## CdCl2-type NiCl2, sheet, 2 ML
PBE results
largest on-site spin moment: 1.476 μB

## Co1 Cu1 (space group #166), (11-20) slab, film 6.2 angstroms in thickness
PBE results
average nearest-neighbour interatomic distance: 2.412 angstrom
slab thickness d between the centres of the outermost atoms: 5.016 angstrom
shortest nearest-neighbor distance: 2.317 angstrom

## Al5 As3 Ga1 P3 (space group #156), neutral P antisite on the Ga site (P_Ga), 48-atom supercell, referenced to the pure elements
r²SCAN results
formation enthalpy: 2.92 eV

## Co1 Ni3 Si2 (space group #11), (010) slab, film 7.3 angstroms in thickness
PBEsol results
density of states within about 0.2 eV of the Fermi energy: 0.704 states/eV per atom